First-principles data

compound; space group; system; method; remark; result
SrMgH4; Cmc21; element: H, temperature: 600, vacancies: 2; PET-MAD, by classical dynamics; -; "log₁₀ Dtr of H (or upper bound) at 600 K for a vacancy fraction of 2% on its sublattice (universal-potential MD) -6.06 cm²/s; log₁₀ σ_H (ionic, 600 K, 2% of H sites vacant, universal-potential MD, value or upper limit) -0.88 S/cm; Arrhenius barrier E_act for H diffusion at a vacancy fraction of 2% on H sites, by MD with a universal ML force field 0.35 eV"
CaY3H11; R3m; element: H, temperature: 600, vacancies: 2; PET-MAD, by classical dynamics; an upper limit, from simulated cells that differ widely; "log₁₀ Dtr of H (or upper bound) at 600 K for a vacancy fraction of 2% on its sublattice (universal-potential MD) -5.96 cm²/s; log₁₀ σ_H (ionic, 600 K, 2% of H sites vacant, universal-potential MD, value or upper limit) -0.35 S/cm"
Cs3MgH5; I4/mcm; element: H, temperature: 600, vacancies: 2; PET-MAD, by classical dynamics; an upper limit; "log₁₀ Dtr of H (or upper bound) at 600 K for a vacancy fraction of 2% on its sublattice (universal-potential MD) -5.46 cm²/s; log₁₀ σ_H (ionic, 600 K, 2% of H sites vacant, universal-potential MD, value or upper limit) -0.67 S/cm"